DFT results

| Compound | Space group | System | Theory | Energy of formation [eV] |
|---|---|---|---|---|
| NiPt₃O₆ | Cmmm | neutral O vacancy, O-rich conditions | r²SCAN+U | 2.34 |
| C14 SrMg2 | P63/mmc | neutral Sr vacancy, Sr-rich | r2SCAN meta-GGA | 1.66 |